Calculated properties

Compound  Symmetry  Theory  Result
alpha-La2O9W2  -  HSE06  calculated widest gap in the density of states around E_F 4.505 eV; calculated ε(lowest unoccupied) − ε(highest occupied) 4.505 eV
Al2Sc2Zn  P4/mbm, #127  PET-OMat-S (machine-learned potential)  atomic volume 19 A^3/atom